First-principles data

| formula | symmetry | method | remark | result |
|---|---|---|---|---|
| MgCdTe₂/In₂AsSb heterostructure with a cation-first interface and +0% strain in In₂AsSb | - | VASP (PBE) | positive if it keeps its carrier in the second material | CB offset 0.962 eV |
| ZnMg₃O₄ | Pm3̄m | r2SCAN meta-GGA | - | compression modulus 173 GPa |
| Ni₅Fe₂Si | P4/mmm | r2SCAN meta-GGA | - | magnetic moment 1.0 μB per atom |
| Be₂PtOs | Fm3̄m | r2SCAN meta-GGA | - | E_f -0.4 eV/atom |